DFT (LDA) gives V6CuAg3 intermetallic (space group No. 38) (remark: doubtful: it includes the strain energy of another functional's geometry) a ΔE_mix vs. I4/mmm V3Ag2 and I4/mmm V3Cu2 of 28.83 meV per atom.